r²SCAN on HSE06 geometries predicts that a C–B defect pair (Cᵢ–B_Si) in 4H-SiC (4H polytype, charge 0, spin 1/2, on the hexagonal site of Si, about Cs symmetry, nucleus: C with 1 B at 1.46 Å and 2 C at 1.52 Å, part of the defect and with the most spin) (remark: in a test radical the isotropic part was over 25% off the all-electron value) has an A_iso(¹³C) of 138 MHz and a ¹³C anisotropic hyperfine parameter b (A∥ = a + 2b) of 63.8 MHz.